Computed values

DFT (PBEsol) predicts that LuScTa2O8 (I-4m2) has an elastic constant C44 of -133.7 GPa. hybrid DFT (HSE06) predicts that Al7As2P4Sb (R3m) has an electron effective mass of 0.33 m_e. HISS predicts that AgAuSe2 (C2/m) (remark: doubtful: it relaxed to a cell whose proportions differ from the given one's by over 8%; without LO-TO splitting) has a highest zone-center phonon of 243 cm-1. WC predicts that F6NaRb2Zn (Fm-3m) has a formation energy of -2.39 eV/atom. DFT (r2SCAN) predicts that Ge2LaMn2N (Cmmm) (-1% equibiaxial strain in (001)) has a density of states within about 0.4 eV of the Fermi level of 0.471 states/eV per atom, a highest zone-centre vibration of the computed cell of 496.9 cm⁻¹, a largest spin moment on one atom of 3.043 μB, an energy relative to the unstrained cell of 2.049 meV/atom and a mean in-plane stress, positive in tension of -2.223 GPa. DFT (PBEsol) predicts that Ca2LaNbO6 (C2/m) has a transverse speed of sound in a polycrystal of 3.239 km/s and an elastic Debye temperature of 448.5 K. DFT (r2SCAN) predicts that AlB4N4P (R3m) (+3.6% shear strain between [11-20] and [1-100]) has a lowest optical phonon at the zone centre (negative if imaginary) of 168.3 cm⁻¹. HSE06+D3(BJ) gives Al3Ga3S3SeTe2 (P31m) an electron effective mass of 0.45 m_e. OFR2 predicts that Ni5Pt (P-6m2) (using the CoNi5 cell parameters) has a density of states within about 0.2 eV of the Fermi level of 1.792 states/eV per atom, a spin polarisation near the Fermi level of -81.07 % and a largest spin moment on one atom of 0.681 μB. v2-sregTM gives F6Li2Sn (P-31m) a theoretical smallest direct gap of 5.825 eV. GFN1-xTB (tight binding) gives NbS8W3 (R-3m) an elastic constant C33 of 94.68 GPa, an elastic constant C44 of 9.02 GPa, a highest zone-centre vibration of the computed cell of 405.5 cm⁻¹ and a Poisson's ratio (Hill average) of 0.275. DFT (LDA) gives Cd3MgTe5Zn (P1) (remark: doubtful: it includes the strain energy of another functional's geometry) a formation energy of -0.47 eV/atom. DFT (r2SCAN) gives H6OsTh (R-3m) (+3% (10-10) biaxial strain, out-of-plane dimension fixed) (remark: without LO-TO splitting) a highest zone-center phonon of 2085 cm-1. PET-OMat-S (machine-learned potential) predicts that Zn4CuSi (P4/mmm) has a formation energy of 0.08 eV/atom. DFT (r2SCAN) gives O2Pb (C2/m) (uniaxial strain ε = +1% along [010]) a lattice constant a of 15.54 Å, a lattice constant b of 3.430 Å, a lattice constant c of 4.985 Å, a density of 9.003 g/cm³, a mean distance to the nearest neighbour of 2.159 Å and a shortest distance from Pb to its first shell of neighbours of 2.144 Å. Experimentally, unstrained O2Pb (plattnerite (rutile type), P42/mnm) has a density of 9.42 g/cm³. hybrid DFT (HSE06) predicts that Cs2N2Te (R-3m) (remark: without LO-TO splitting) has a highest zone-center phonon of 2488 cm-1.